Crystal; System; Functional; Remark; Harmonic vibrational frequency [cm⁻¹]
α-cristobalite SiO2(101) with 4.9 single silanols per nm²; "band of the bend of OH bonded to Si (the higher in wavenumber of 2 such; one mode per cell) at the reacting site before the step Hf-O-H* + ZnEt2 → Hf-O-ZnEt* + C2H6 (earlier: HfCl4 binds at O-H and loses Cl as HCl, then H2O replaces the grafted group's Cl with OH, releasing HCl (three times)), 1.6 nm² cell"; DFT-PBEsol; such values missed their lab check in r2SCAN+rVV10; 1106